crystal; symmetry; case; method; result
Ta3MoN4; P-6m2, hexagonal; -; DFT-HSE06; lowest zone-center optical phonon frequency (negative if imaginary) 161.0 1/cm
Rh3Ge2; P-3m1; -; DFT-PBEsol; "lowest zone-center optical phonon frequency (negative if imaginary) 132.0 1/cm; phonon-limited basal-plane resistivity at 300 K 6.084 micro-ohm cm; c-axis resistivity due to electron-phonon scattering at 300 K 7.262 micro-ohm cm; total EPC strength λ 0.135; electronic MFP λ_e (T = 300 K) 23.40 nm"
Ba2SrWO6; Fm-3m, cubic; fixed Ba2CaWO6 cell; BEEF-vdW; lowest zone-center optical phonon frequency (negative if imaginary) -155.5 1/cm
HgS; R3m, rhombohedral; -; vdW-DF-C09; lowest zone-center optical phonon frequency (negative if imaginary) 21.62 1/cm